Simulation summary

Q: What does r2SCAN meta-GGA give for ZrRuRhAl (F-43m)?
A: The N(EF) is 0.046 per eV per atom.